Calculated properties

* gamma-indium monoselenide, Sn_Se, Wyckoff 3a site, 3-fold coordinated by In, mean neighbour distance 2.65 Å: r2SCAN+rVV10 (remark: this charge state isn't settled) QTAIM charge of the Sn atom with the defect in the 0 charge state 0.04 e
* surface-fluorinated rutile-type SnO2(110) with an areal F density of 9.3 nm⁻², top Sn atom (originally bonded to 5 O and 1 F) carrying 4 CH3 (the surface has 4 F fewer), 1.29 nm² supercell: r2SCAN+rVV10 (remark: a state may be metastable; sensitive to the slab's thickness) QTAIM charge of the Sn atom 1.61 e, overall QTAIM (Bader) charge of the ligands -1.43 e, outward movement of the Sn atom 4.05 Å, number of surface bonds retained by the Sn atom 0.0
* (001) surface of SnF4, top Sn atom (originally bonded to 6 F) carrying 3 SCH3 (the surface has 3 F fewer), 1.65 nm² supercell: r2SCAN+rVV10 (remark: a state may be metastable) QTAIM charge of the Sn atom 2.19 e, overall QTAIM (Bader) charge of the ligands -0.79 e, outward movement of the Sn atom 0.74 Å, shortest Sn–surface bond length 2.10 Å, number of surface bonds retained by the Sn atom 2
* gallium phosphide, Sn_P: DFT (r2SCAN) QTAIM charge of the Sn atom with the defect in the +1 charge state 0.00 e, QTAIM charge of the Sn atom with the defect in the 0 charge state -0.09 e, QTAIM charge of the Sn atom with the defect in the -1 charge state -0.16 e